DFT results

| compound | symmetry | system | method | remark | result |
|---|---|---|---|---|---|
| Ni3 Ta1 | - | (0001) film, about 13 Å thick, with Co for the outermost Ni | r2SCAN meta-GGA | - | density of states within about 0.2 eV of the Fermi level 0.576 states/eV per atom; spin polarisation near the Fermi level -31.91 %; largest spin moment on one atom 1.175 μB |
| InGaTe | P3m1 | (11-20) surface, 8.3 Å film | r2SCAN meta-GGA | - | density of states within about 0.2 eV of the Fermi level 0.209 states/eV per atom |
| Mo1 P1 | I41md | (110) slab, 4.5 Å film | r²SCAN+SOC | - | density of states within about 0.2 eV of the Fermi level 0.856 states/eV per atom |
| Ta1 Ti1 | P4/mmm | (110) slab, 8.2 Å film | DFT (PBEsol) | - | density of states within about 0.2 eV of the Fermi level 1.280 states/eV per atom |
| Al1 Ru2 Ta3 | P4/mmm | (110) slab, 6.3 Å film | DFT-LDA | - | density of states within about 0.2 eV of the Fermi level 0.753 states/eV per atom |
| Nb5 Se4 | I4/m | (110) slab, 7.0 Å film | HSE06 hybrid DFT | doubtful: the average over energy may be far from the value at the Fermi level itself, and can even change the other way | density of states within about 0.2 eV of the Fermi level 0.486 states/eV per atom |
| Hf1 O8 Ti1 W2 | Immm | (001) slab, 6.9 Å film | DFT (PBEsol) | - | density of states within about 0.2 eV of the Fermi level 0.381 states/eV per atom |
| Mo1 Nb1 P3 Ta1 | Amm2 | (010) slab, 8.1 Å film | r²SCAN+SOC | doubtful: the cells may differ in a second way, such as a distortion that only some of them made, so their differences needn't come from the stated change | density of states within about 0.2 eV of the Fermi level 0.606 states/eV per atom |